First-principles data

Ga₂Si₂O₇ (No. 12); HSE; mean atomic volume 10 Å^3/atom
As₂Te₂Se (No. 166); r2SCAN+D4; bulk modulus K 33 GPa
LaTeF(10-10) surface (No. 194); r2SCAN+rVV10; E_surf 0.7 J/m²
BaCo₂(AsO₄)₂ (No. 148); r²SCAN (remark: the magnetic order is undecided); magnetization M 0.5 Bohr magnetons per atom
K₄AgBiTe (No. 160); r2SCAN+rVV10; ΔEf -0.6 eV atom⁻¹
RbGeOF (No. 33), Ga at the Ge position (Ga_Ge); r2SCAN+rVV10, against HSE06's band edges; EC − ED 2.53 eV; energy of the defect's acceptor level (E_VBM = 0) 2.07 eV; deepest defect energy level (above the VBM or below the CBM, whichever is closer) 2.07 eV
RbZr₁₀O₄N₈ (No. 10); r²SCAN; Wulff-shape surface energy Σγ_hkl A_hkl/ΣA_hkl 0.54 J/m²; Wulff area fraction of the main facet family 78 %; degree of flatness of the equilibrium particle shape 6.64; elongation of the equilibrium crystal habit 1.03; sphericity Ψ of the equilibrium particle shape 0.53; formation energy ΔEf for a 5 nm crystallite -2.194 eV atom⁻¹
Ni(IO₃)₂ (No. 4); r2SCAN+U; ΔEf -0.6 eV atom⁻¹ [experiment: Ni(IO3)2 (phase not stated): formation enthalpy = -521 kJ/mol (298 K)]